Computed values

crystal & symmetry & functional & result & measured \\
\hline
Be12V & I4/mmm & PBE & density 2.45 g/cm³; energy above competing phases -14 meV/atom; cohesive energy 3.96 eV/atom; states at Fermi level 0.19 per eV per atom & density 2.39 g/cm³ (298 K) \\
CeCs2Cl6 & I4/m & PBE & density 3.07 g/cm³; cohesive energy 3.70 eV/atom & - \\